First-principles data

DFT-LDA run on CsRbK₂ZnP₂ [R3m, no. 160] finished: c13 = 11.61 GPa, c33 = 42.06 GPa, c44 = 3.71 GPa, isotropic Poisson ratio (VRH) = 0.338, longitudinal sound speed in the polycrystalline material = 3.140 km s⁻¹, transverse elastic wave velocity in the polycrystal = 1.553 km s⁻¹
GGA-PBEsol run on MgPd2Ag [P4/mmm] finished: c13 = 125.6 GPa, c33 = 147.1 GPa, c44 = 81.50 GPa, unscreened plasma energy averaged over polarisation directions = 5.678 eV, ab-plane unscreened plasma frequency = 5.833 eV, intraband plasma energy for polarisation parallel to the c axis = 5.356 eV
GGA-PBEsol run on K₃Mg₂F₇ [I4/mmm, no. 139] finished: c13 = 31.03 GPa, c33 = 102.4 GPa, c44 = 25.23 GPa, isotropic Poisson ratio (VRH) = 0.260, longitudinal sound speed in the polycrystalline material = 5.804 km s⁻¹, transverse elastic wave velocity in the polycrystal = 3.306 km s⁻¹
GGA-PBEsol run on Sc₂SbSe [P4/mmm, no. 123] finished: c13 = 22.01 GPa, c33 = 195.0 GPa, c44 = 29.95 GPa, isotropic Poisson ratio (VRH) = 0.259, longitudinal sound speed in the polycrystalline material = 5.058 km s⁻¹, transverse elastic wave velocity in the polycrystal = 2.884 km s⁻¹
GGA-PBEsol run on Cd₃HgZn₂Te₆ [P3m1, no. 156] finished: c13 = 28.86 GPa, c33 = 77.48 GPa, c44 = 14.05 GPa, isotropic Poisson ratio (VRH) = 0.334, longitudinal sound speed in the polycrystalline material = 3.242 km s⁻¹, transverse elastic wave velocity in the polycrystal = 1.618 km s⁻¹
GGA-PBEsol run on Rb2Li2SeTe [P4mm] finished: c13 = 14.58 GPa, c33 = 32.87 GPa, c44 = 10.05 GPa, isotropic Poisson ratio (VRH) = 0.254, longitudinal sound speed in the polycrystalline material = 3.193 km s⁻¹, transverse elastic wave velocity in the polycrystal = 1.834 km s⁻¹
HSE run on Ba₂AgCuSb₂ [P6̄m2, no. 187] finished: c13 = 21.59 GPa, c33 = 60.25 GPa, c44 = 26.86 GPa, isotropic Poisson ratio (VRH) = 0.221, longitudinal sound speed in the polycrystalline material = 3.655 km s⁻¹, transverse elastic wave velocity in the polycrystal = 2.188 km s⁻¹
GGA-PBEsol run on Zn₂InN [R3̄m, no. 166] finished: c13 = 46.81 GPa, c33 = 117.0 GPa, c44 = 29.63 GPa, unscreened plasma energy averaged over polarisation directions = 5.185 eV, ab-plane unscreened plasma frequency = 5.635 eV, ρ × λ (directional average) = 15.08 10⁻¹⁶ Ω m²
AM05 run on Cs2SeN2 [R-3m] finished: c13 = 6.88 GPa, c33 = 32.73 GPa, c44 = 8.47 GPa, isotropic Poisson ratio (VRH) = 0.255, longitudinal sound speed in the polycrystalline material = 2.490 km s⁻¹, transverse elastic wave velocity in the polycrystal = 1.427 km s⁻¹
HSE run on TaPt₂ [I4/mmm, no. 139] finished: c13 = 188.7 GPa, c33 = 471.9 GPa, c44 = 103.3 GPa, isotropic Poisson ratio (VRH) = 0.359
GGA-PBEsol run on YLuAl2O6 [R-3] finished: c13 = 79.96 GPa, c33 = 253.1 GPa, c44 = 65.41 GPa, isotropic Poisson ratio (VRH) = 0.276, longitudinal sound speed in the polycrystalline material = 6.955 km s⁻¹, transverse elastic wave velocity in the polycrystal = 3.869 km s⁻¹
BLYP run on Li₂MgZnSb₂ [P4̄m2, no. 115] finished: c13 = 22.12 GPa, c33 = 64.73 GPa, c44 = 28.27 GPa, isotropic Poisson ratio (VRH) = 0.217, longitudinal sound speed in the polycrystalline material = 4.227 km s⁻¹, transverse elastic wave velocity in the polycrystal = 2.540 km s⁻¹
GGA-PBEsol run on LiZnAsO₄ [I4̄, no. 82] finished: c13 = 53.36 GPa, c33 = 75.28 GPa, c44 = 35.74 GPa, isotropic Poisson ratio (VRH) = 0.330, longitudinal sound speed in the polycrystalline material = 4.716 km s⁻¹, transverse elastic wave velocity in the polycrystal = 2.377 km s⁻¹
GGA-PBEsol run on MnPt₃Ga₂ [P3̄m1, no. 164] (remark: not the ground state) finished: c13 = 127.3 GPa, c33 = 267.0 GPa, c44 = 29.67 GPa, largest on-site spin moment = 3.736 Bohr magnetons, isotropic Poisson ratio (VRH) = 0.394, longitudinal sound speed in the polycrystalline material = 4.084 km s⁻¹
GGA-PBEsol run on FeGeN₂ [P6₃/mmc, no. 194] finished: c13 = 128.1 GPa, c33 = 570.5 GPa, c44 = 115.9 GPa, largest on-site spin moment = 1.473 Bohr magnetons, isotropic Poisson ratio (VRH) = 0.265, longitudinal sound speed in the polycrystalline material = 7.442 km s⁻¹
GGA-PBEsol run on MnPt5Fe2 [I4/mmm] (remark: not the ground state) finished: c13 = 181.9 GPa, c33 = 329.4 GPa, c44 = 125.0 GPa, largest on-site spin moment = 3.570 Bohr magnetons, isotropic Poisson ratio (VRH) = 0.314, longitudinal sound speed in the polycrystalline material = 4.631 km s⁻¹
GGA-PBEsol run on Ba₃SSe₂ [P3̄m1, no. 164] finished: c13 = 31.51 GPa, c33 = 64.03 GPa, c44 = 32.73 GPa, isotropic Poisson ratio (VRH) = 0.264, longitudinal sound speed in the polycrystalline material = 3.883 km s⁻¹, transverse elastic wave velocity in the polycrystal = 2.200 km s⁻¹
GGA-PBEsol run on Mo₂IrRh [P4/mmm, no. 123] finished: c13 = 218.3 GPa, c33 = 535.5 GPa, c44 = 223.1 GPa, isotropic Poisson ratio (VRH) = 0.263, longitudinal sound speed in the polycrystalline material = 6.305 km s⁻¹, transverse elastic wave velocity in the polycrystal = 3.574 km s⁻¹
GGA-PBEsol run on ScTiS [P4/nmm] finished: c13 = 48.09 GPa, c33 = 201.4 GPa, c44 = 59.64 GPa, largest on-site spin moment = 0.171 Bohr magnetons, unscreened plasma energy averaged over polarisation directions = 3.160 eV, ab-plane unscreened plasma frequency = 3.260 eV
GGA-PBEsol run on NiAu₂In [P4/mmm, no. 123] finished: c13 = 140.8 GPa, c33 = 185.0 GPa, c44 = 44.56 GPa, unscreened plasma energy averaged over polarisation directions = 5.873 eV, ab-plane unscreened plasma frequency = 6.279 eV, intraband plasma energy for polarisation parallel to the c axis = 4.962 eV
GGA-PBEsol run on BaAuSn [P6̄m2, no. 187] (remark: doubtful: it relaxed to a cell whose proportions differ from the given one's by over 8%) finished: c13 = 36.85 GPa, c33 = 31.82 GPa, c44 = 24.61 GPa, unscreened plasma energy averaged over polarisation directions = 3.468 eV, ab-plane unscreened plasma frequency = 3.057 eV, intraband plasma energy for polarisation parallel to the c axis = 4.171 eV
GGA-PBEsol run on Sc₂InS [R3̄m, no. 166] finished: c13 = 61.51 GPa, c33 = 139.7 GPa, c44 = 57.50 GPa, unscreened plasma energy averaged over polarisation directions = 3.737 eV, ab-plane unscreened plasma frequency = 4.068 eV, intraband plasma energy for polarisation parallel to the c axis = 2.966 eV
r²SCAN run on La₂Co₃Ni [R3̄m, no. 166] (remark: doubtful: it relaxed to a cell whose proportions differ from the given one's by over 8%) finished: c13 = 56.30 GPa, c33 = 95.48 GPa, c44 = 27.90 GPa, largest normal-mode wavenumber at the simulation cell's Brillouin-zone center = 243.5 cm⁻¹, largest on-site spin moment = 1.495 Bohr magnetons, isotropic Poisson ratio (VRH) = 0.345
HSE run on Na₂MgZnAs₂ [P4̄m2, no. 115] finished: c13 = 22.09 GPa, c33 = 91.86 GPa, c44 = 13.52 GPa, isotropic Poisson ratio (VRH) = 0.296, longitudinal sound speed in the polycrystalline material = 4.514 km s⁻¹, transverse elastic wave velocity in the polycrystal = 2.428 km s⁻¹
GGA-PBEsol run on MgBe₃S₂Te₂ [R3m, no. 160] finished: c13 = 30.91 GPa, c33 = 150.9 GPa, c44 = 14.79 GPa, isotropic Poisson ratio (VRH) = 0.309, longitudinal sound speed in the polycrystalline material = 5.043 km s⁻¹, transverse elastic wave velocity in the polycrystal = 2.651 km s⁻¹
rVV10 run on TaRe₂S₅Se [P3m1, no. 156] finished: c13 = 23.87 GPa, c33 = 61.05 GPa, c44 = 16.92 GPa, largest on-site spin moment = 0.395 Bohr magnetons, isotropic Poisson ratio (VRH) = 0.363
GGA-PBEsol run on Ti4FeS4 [I4/m] finished: c13 = 72.60 GPa, c33 = 203.6 GPa, c44 = 88.36 GPa, largest normal-mode wavenumber at the simulation cell's Brillouin-zone center = 387.4 cm⁻¹, largest on-site spin moment = 1.978 Bohr magnetons, ΔE_mix vs. I4/m Ti₅S₄ and I4/m Fe₅S₄ = -124.3 meV per atom
vdW-DF run on Cd₃ZnS₃Te [R3m, no. 160] finished: c13 = 37.70 GPa, c33 = 83.16 GPa, c44 = 12.33 GPa, isotropic Poisson ratio (VRH) = 0.368, longitudinal sound speed in the polycrystalline material = 3.857 km s⁻¹, transverse elastic wave velocity in the polycrystal = 1.760 km s⁻¹
GGA-PBEsol run on Ga4AlP5 [I-4] finished: c13 = 61.54 GPa, c33 = 133.1 GPa, c44 = 65.41 GPa, isotropic Poisson ratio (VRH) = 0.249, HV (empirical estimate) = 7.753 GPa, longitudinal sound speed in the polycrystalline material = 6.371 km s⁻¹
GGA-PBEsol run on CsGaF₄ [P4/mmm, no. 123] finished: c13 = 25.73 GPa, c33 = 68.81 GPa, c44 = 16.69 GPa, isotropic Poisson ratio (VRH) = 0.283, longitudinal sound speed in the polycrystalline material = 4.508 km s⁻¹, transverse elastic wave velocity in the polycrystal = 2.479 km s⁻¹
GGA-PBEsol run on Pd₂AgB [R3m, no. 160] finished: c13 = 142.1 GPa, c33 = 213.6 GPa, c44 = 48.57 GPa, unscreened plasma energy averaged over polarisation directions = 5.885 eV, ab-plane unscreened plasma frequency = 5.407 eV, intraband plasma energy for polarisation parallel to the c axis = 6.742 eV
HSE12 run on ScCu₂Ga [P4/mmm, no. 123] finished: c13 = 84.75 GPa, c33 = 134.5 GPa, c44 = 16.49 GPa, isotropic Poisson ratio (VRH) = 0.382, longitudinal sound speed in the polycrystalline material = 4.380 km s⁻¹, transverse elastic wave velocity in the polycrystal = 1.912 km s⁻¹